Zr2Au3Ga (Fmmm)
functional: r2SCAN
average Zr Bader charge: 1.50 e
average Au Bader charge: -1.02 e
average Ga Bader charge: 0.06 e

potassium iodate (R3)
functional: r2SCAN
average K Bader charge: 0.88 e
average I Bader charge: 2.67 e
average O Bader charge: -1.18 e